Simulation summary

- a-InGaZnO₄ obtained at a quenching rate of 270 K ps⁻¹, O atom (bonded to 1 In, 1 Ga and 2 Zn at 1.95 to 2.25 Å), no defects, quench #5: r²SCAN (remark: such values missed their lab check; a learned potential made the glass) quadrupole coupling C_Q of ¹⁷O 1.87 MHz, field-gradient asymmetry η 0.89